With HISS+SOC, we obtain for BeCuAgSnTe4 (I-4) a calculated energy gap of 0.93 eV.
Calculations on MgBi2Te4 (R-3m) with DD-r²SCANH yield a calculated Eg (direct) of 1.249 eV.